α-cristobalite SiO2(101) with 4.9 single silanols per nm², reaction O-MoCl4* + H2S → O-MoCl3(SH)* + HCl (co-reactant's ligand exchange; following O-H* + MoCl5 → O-MoCl4* + HCl; the grafted Mo is bonded to one O of the surface), 1.63 nm² cell by transition-state theory on HSE06-D3(BJ)//r2SCAN+rVV10 with a CCSD(T) cluster correction (remark: r2SCAN+rVV10 missed its lab check on barriers; the products lie above the transition state) → log10 of the rate constant of crossing the barrier in s⁻¹ (from the adsorbed state, 300 °C) 6.7, log10 of the rate constant of crossing the barrier in s⁻¹ (from the adsorbed state, 400 °C) 7.6
H-terminated Si(100)-(2×1) with one H per dimer atom, reaction Si-H* + SiH(NMe2)3 → Si-SiH(NMe2)2* + HNMe2 (ligand exchange on a hydrogen-ended surface), 1.18 nm² cell by RPBE//r2SCAN+rVV10 (remark: not checked against measurements) → activation barrier (from the adsorbed state) 1.41 eV, transition-state energy (relative to the separated reactants) 1.79 eV, reverse barrier (from the adsorbed products) 0.91 eV, overall barrier (largest rise from any state to a later one, desorption included) 1.79 eV
antipolar Pbca HfO2 (010) slab in vacuum (6 cation layers), indexed on a 10.0 × 5.2 × 5.0 Å cell, with 2 H2O taken up on each face per 50 Å² cell by r2SCAN+rVV10 (remark: not checked against measurements) → mean bond length of O bound to 2 cations (at the surface) 1.98 Å, mean Bader charge of O bound to 2 cations (at the surface) -1.28 e, mean bond length of O bound to 3 cations (at the surface) 2.10 Å, mean Bader charge of O bound to 3 cations (at the surface) -1.33 e, mean bond length of OH bound to 2 cations (at the surface) 2.17 Å, mean Bader charge of OH bound to 2 cations (at the surface) -0.67 e
clean Mo(110), reaction iPrOH → C3H7O* + H* (by C-H scission; iPrOH = isopropanol), 1.12 nm² cell by r2SCAN+rVV10 → C-H distance at the transition state (a bond that the reaction breaks) 1.53 Å, lower bound on the transition state's imaginary frequency 1056 cm-1
Ir(111)-(2×2) with 0.25 ML of O in fcc sites, C atom (in C5MoO5; bonded to O and Mo; C-O 1.13 Å, C-Mo 2.08 Å) of reacted Mo(CO)6 (split into C5MoO5 (on Ir and O) and CO (on Ir)), coverage 0.98 per nm² by r2SCAN ΔSCF on r2SCAN+rVV10 geometries (remark: its lab check passed, but had no case like this; other products may be lower) → core-level C 1s binding energy (from the Fermi level, calibrated to one measured line) 285.90 eV
a-InGaZnO4 cooled at a rate of 270 × 10¹² K/s, Ga atom (bonded to 4 O at 1.80 to 1.91 Å) (the lower in coupling of 2 such), defect-free, quenched sample 7 by r2SCAN with semicore states (remark: such values missed their lab check; a learned potential made the glass) → quadrupole coupling C_Q of ⁷¹Ga 23.7 MHz
gas-phase electron-impact dissociative ionization AlCl(OSiH3) + e⁻ → Cl⁺ + Al(OSiH3) + 2e⁻ by ωB97M-V//ωB97X-D3(BJ) (remark: not checked against measurements) → thermochemical threshold energy at 0 K 15.79 eV
gaseous RuI(CO), name: carbonyliodoruthenium by B2GP-PLYP-D3(BJ)//ωB97X-D3(BJ) (remark: not checked against measurements; probably a little low, as the bonds to iodine come out too short) → anion vertical detachment energy 2.97 eV